First-principles data

| Crystal | Space group | Method | Remark | ΔE_mix vs. P3m1 TaZrCN and P3m1 VZrCN [meV atom⁻¹] |
|---|---|---|---|---|
| Ta3VZr4C4N4 | P3m1, trigonal | DFT (r2SCAN) | doubtful: it includes the strain energy of another functional's geometry | -6.055 |